Calculated properties

KMgCl3 (space group Pnma), anion: Cl by r²SCAN+rVV10 => ΔE_hydrolysis (to HCl) 0.07 eV per H₂O